compound, system, functional, remark, result
AlCpCl adsorbed on Al/Ru-terminated RuAl(110), -, rev-vdW-DF2, "an adsorbate's ring lies on the surface, and has nearly left its metal; some starts fell apart, so it may be short-lived", shortest Al–Ru bond length between adsorbate and surface 2.51 Å; minimum Al-Al bond length between adsorbate and surface 2.61 Å; shortest C–Ru bond length between adsorbate and surface 2.23 Å; shortest C–Al bond length between adsorbate and surface 2.37 Å; longest C–C bond in the adsorbed species 1.52 Å; internal Al-C bond length of the adsorbate 2.16 Å
amorphous SiO2 with 4.1 OH per nm², "reaction O-H* + SiMe2(NMe2)2 → O-SiMe2(NMe2)* + HNMe2 (first ligand exchange), 1.45 nm² cell", ωB97M-V//r2SCAN+rVV10, "r2SCAN+rVV10 missed its lab check on barriers; a higher saddle may lie on the way; one patch of a glass that a learned potential made; other bonds change too; the path ends above the lowest product, and the step's own rise may be far lower; the saddle covers only a later part of the step", overall kinetic barrier for reaction and desorption (largest cumulative climb between any state and a later one) 0.97 eV